Computed values

With PBEsol+U, we obtain for spinel ZnGa2O4 [Fd-3m] (+1.6% uniaxial strain along [001], other dimensions held) an electron effective mass of 0.23 m_e.
With PET-OMat-S (machine-learned potential), we obtain for Cs3ErV2O8 [P-3m1, #164] a volume of 20 Å³/atom.
With SevenNet-0 (machine-learned potential), we obtain for Ru6AgCu [C2/m, #12] (remark: doubtful: it relaxed to a cell whose proportions differ from the given one's by over 8%) a lowest optical phonon at the zone centre (negative if imaginary) of 51.86 cm⁻¹.
With r2SCAN+D3(BJ), we obtain for C16H30Si2 [P-1, #2] a calculated smallest direct gap of 4.053 eV.